First-principles data

With r2SCAN+rVV10, we obtain for the band of the bend of CH bonded to two C and Ru (the 3rd highest in wavenumber of 7 such; one mode per cell) at the reacting site after the step RuCp2 → C10H9Ru* + H* (RuCp2 dissociates at a C-H bond of a ring) on (2×2)-O/Ir(111), 0.25 ML in fcc hollow sites (lateral cell size 1.0 nm²) (remark: not checked against measurements; the product may have lower forms) an I_IR per cell (E ⊥ surface) of 0.0 km/mol.
With PBEsol, we obtain for the band of the torsion of OH bonded to Hf (one mode per cell) at the reacting site after the step O-HfI3* + H2O → O-HfI2(OH)* + HI (earlier: HfI4 binds at O-H and loses I as HI) on SiO2(101) (α-cristobalite, 4.9 single silanols/nm²) (lateral cell size 1.6 nm²) (remark: not checked against measurements; the product may have lower forms; less sure, as it couples to atoms that were held) an I_IR per cell (E ⊥ surface) of 9.3 km/mol.
With PBEsol, we obtain for the band of the bend of SiH bonded to two Si and Sn (the lower in wavenumber of 2 such; one mode per cell) at the reacting site before the step H* + H* → H2(g) (at the two atoms of one dimer (Si-H and Sn-H)) on otherwise clean Si(001)-2×1 (2.4 nm² cell) (remark: not checked against measurements) an I_IR per cell (E ⊥ surface) of 0.0 km/mol.
Calculations on the band of the antisymmetric C-H stretch of CH2 bonded to C and three Ru (one mode per cell) at the reacting site before the step Et* → CH2=CH2* + H* (earlier: Et is adsorbed alone) on clean (0001) surface of ruthenium (lateral cell size 1.0 nm²) with rev-vdW-DF2 (remark: not checked against measurements) yield an I_IR per cell (E ⊥ surface) of 0.0 km/mol.